Calculated properties

According to HSE12s, the (11-20) GaIn3N4 surface (#166) (6.4 Å film) has a computed energy gap of 0.00 eV.

According to PET-MAD-S 1.6 (machine-learned potential), the (010) surface of SbAs2Se6 (C2/c) (10.4 Å film) has an E_surf of 0.15 J/m².

At the r2SCAN level, Ga8N (#139) (remark: doubtful: it includes the strain energy of another functional's geometry) shows an enthalpy of formation of 0.25 eV/atom.

According to HSE06, the (001) Ge2MgO6Sn surface (#15) (10.7 Å film) has a computed lowest direct band-gap energy E_dir of 3.933 eV.

At the HSE06 level, the (10-10) AgInPd2Sc4 surface (#166) (5.5 Å film) shows a computed energy gap of 0.00 eV.

At the r2SCAN level, CHf2Sb (#166) shows a density of electronic states g(E) within roughly 0.2 eV on either side of the Fermi level of 0.462 states/eV per atom and a mean carrier speed at the Fermi energy of 5.556 10⁵ m/s.

According to r2SCAN+D3(BJ), a sheet of magnesium iodide (#166) (3 layers) has an E_vac − E_VBM of 6.71 eV.

At the r2SCAN+SOC level, Ti-site Pt (3-fold site) in C5Ti8 (#166) (1 in 16) shows a density of electronic states g(E) within roughly 0.4 eV on either side of the Fermi level of 0.518 states/eV per atom.

According to PBEsol, filled Re3B-type NPV3 has an enthalpy of formation of -1.09 eV/atom.

At the r2SCAN+rVV10+SOC level, the (100) InNbTa surface (#107) (8.7 Å film) shows a density of electronic states g(E) within roughly 0.2 eV on either side of the Fermi level of 1.038 states/eV per atom.

According to HSE12s, the (110) CHf4N3 surface (#123) (6.8 Å film) (remark: doubtful) has a density of electronic states g(E) within roughly 0.2 eV on either side of the Fermi level of 0.162 states/eV per atom.

According to HLE17, S-site Br in a sheet of PSYZn (1 in 8) (remark: doubtful) has a WF of 5.64 eV.

According to PBEsol, YZn6Zr5 (#71) has a volume per atom of 18.4 Å^3/atom.

At the LDA level, a neutral Hf-on-Ni antisite in Al2Cu2Hf2NiRh (#115) (32-atom cell, from the pure elements) (remark: doubtful: it includes the strain energy of another functional's geometry) shows an E_form of 2.80 eV.

At the optB88-vdW level, Ca3Cd2Zn2 (#71) shows a computed energy gap of 0.00 eV.

According to PBEsol+DMFT, Ta substituting for Pt in L12 CrPt3 (Pm-3m) (1 in 24) has a largest long-lived d-shell local moment in the paramagnetic state of 3.547 μB and a largest equal-time local magnetic moment of any d shell of 3.784 μB.